Calculated properties

Within GGA-PBE, a (010)-oriented surface of iridarsenite (iridium diarsenide) (9.1 Å thick layer) is found to have a work function of 4.87 eV.